ordered SrZr$_{0.5}$Ti$_{0.5}$O$_{3}$ (Amm2, no. 38) by DFT (LDA) → ΔE$_{f}$ -3.6 eV per atom
AlCo$_{4}$Mo (F-43m, no. 216) by DFT-PBEsol → ΔE$_{f}$ -0.1 eV per atom
ordered Si$_{1.5}$Ge$_{0.5}$C (Pm, no. 6) by PET-OMat-S (machine-learned potential) → ΔE$_{f}$ 0.2 eV per atom
Cu$_{2}$S$_{4}$TiZn (Pmn2$_{1}$, no. 31) by DFT-PBEsol → ΔE$_{f}$ -0.8 eV per atom
moganite (O$_{2}$Si) by SevenNet-0 (machine-learned potential) → ΔE$_{f}$ -2.8 eV per atom; vs observed: O2Si (alpha, P3121): formation enthalpy -910.94 kJ/mol (298 K)
NaH2As3O9 (P-1) by DFT (r2SCAN) → ΔE$_{f}$ -1.4 eV per atom
ordered W$_{0.75}$Mo$_{0.25}$Ge$_{0.25}$Si$_{1.75}$ (Pmm2, no. 25) by PET-MAD-S 1.6 (machine-learned potential) → ΔE$_{f}$ -0.3 eV per atom
Al$_{2}$AsGaSb$_{2}$ (P3m1, no. 156) by DFT-PBEsol → ΔE$_{f}$ -0.2 eV per atom
SrSnO3 (P63/mmc) by MACE-MPA-0 (machine-learned potential) → ΔE$_{f}$ -2.1 eV per atom
CoFeSeTe, 2D form by rSCAN (remark: doubtful) → ΔE$_{f}$ 0.0 eV per atom
Al$_{2}$GaP$_{3}$ (Cc, no. 9) by DFT-PBEsol (remark: doubtful: it includes the strain energy of another functional's geometry) → ΔE$_{f}$ -0.5 eV per atom
CGeSiSn (P3m1, no. 156) by optB88-vdW (remark: doubtful: it includes the strain energy of another functional's geometry) → ΔE$_{f}$ 0.5 eV per atom
AgLi$_{2}$NbO$_{4}$ (P-6m2, no. 187) by MACE-MPA-0 (machine-learned potential) → ΔE$_{f}$ -1.7 eV per atom
ordered Ge$_{0.5}$Si$_{0.5}$O$_{2}$ (Ima2, no. 46) by DFT-PBE → ΔE$_{f}$ -2.2 eV per atom
As$_{2}$Ga$_{3}$P (Imm2, no. 44) by MACE-MPA-0 (machine-learned potential) → ΔE$_{f}$ -0.4 eV per atom
Al$_{7}$Ni (C2/m, no. 12) by MACE-MPA-0 (machine-learned potential) → ΔE$_{f}$ -0.1 eV per atom